Calculations on monoclinic (P21/c) ZrO2 with Si on 6.25% of the cation sites and Ce on 6.25% of the cation sites (stress-free, one quasi-random Zr28Si2Ce2O64 cell) with GGA-PBEsol (remark: not checked against measurements; the monoclinic phase is strongly distorted) yield a pseudocubic short-axis length of 5.144 Å, an intermediate-length cell edge in the pseudocubic setting of 5.152 Å and a longest pseudocubic lattice parameter of 5.375 Å.
Calculations on polar orthorhombic Hf0.5Zr0.5O2 (space group Pca2_1) with 6.25% of the cations replaced by Gd and 6.25% by Ta (stress-free, one quasi-random Hf14Zr14Gd2Ta2O64 cell) with DFT-LDA (remark: not checked against measurements) yield a direction-averaged optical permittivity of 5.36.
With B2GP-PLYP-D3(BJ)//ωB97X-D3(BJ), we obtain for the gas-phase dissociation CrO2H(OiPr) → CrO2H + OiPr (remark: not checked against measurements; the double hybrid and the other functionals disagree; spin-contaminated) a dissociation energy at 0 K of 6.30 eV.
Calculations on an In atom (bonded to 6 O; to 5 O without the defect; 3.32 Å from the defect) at interstitial H (charge -1; as a hydroxyl; nearest metals In at 2.6 Å, In at 2.7 Å, In at 2.8 Å, In at 2.8 Å and In at 3.1 Å) in amorphous form of In2O3 with r²SCAN (remark: such values missed their lab check, which had only other elements; a learned potential made the glass; it may ionize in a larger cell; metals trap two of the electrons, and in HSE06 such forms are almost never as stable as charge +1; includes a lasting rearrangement of the glass) yield a C_Q(¹¹⁵In) of -188 MHz and a quadrupole asymmetry parameter η of 0.78.
Calculations on a surface Ga atom (bonded to 5 O; 4.3 Å below the adsorbate-free surface's top heavy atom) beside intact adsorbed SiF4 on amorphous InGaZnO4 surface at a coverage of 6.9 OH per nm² (coverage 0.86 per nm²) with HSE06 ΔSCF on r²SCAN+rVV10 geometries (remark: its lab check passed, but had no case like this; one small patch, and a learned potential made the glass; the surface is metastable, as it has a lower form; a bond of the surface opens) yield an EB(Ga 2p3/2) − EB(substrate Ga 2p3/2) of 0.25 eV.
Calculations on the aqueous oxidation of the Si-Ge bond of SiH2(GeH3)-GeH3 (a cluster model of SiGe) by peracetic acid with HF (3 further explicit waters, etchant at 1 mol/L, its parts already together, one-step oxidation) with PBE0-D3(BJ)/SMD//B3LYP-D4 (remark: this method missed its lab check; the change with temperature is unreliable; ωB97M-V's barriers for Ge and SiGe are far above those from measured etch rates) yield a log₁₀(k_TST/s⁻¹) per bond (80 °C, [preassociated etchant] = 1 M) of -4.4.
With rev-vdW-DF2, we obtain for the reaction CHCCHCHCHO* + O* → CHCCHCHCO* + OH* on the Mo(110) surface a transition-state C–H bond length for the bond being broken of 1.59 Å, a forming H-O bond distance at the TS of 1.29 Å, a magnitude of the imaginary vibrational wavenumber at the saddle point, slab kept rigid of 1585 cm-1, a net atomic Bader charges summed over the adsorbate in the transition state of -2.99 e and a zero-point vibrational energy correction to the forward reaction barrier of -0.12 eV.
With r²SCAN+rVV10, we obtain for rutile-structured TiO2 ((001) film at +1% biaxial strain, space group I212121) (remark: not checked against measurements; its symmetry isn't settled) an avg. bond distance for Ti of 1.957 Å, a shortest Ti bond length of 1.907 Å, an effective number of neighbours coordinating titanium of 5.9, a largest titanium shift from the ideal position of 0.07 Å and a largest oxygen shift from the ideal position of 0.00 Å.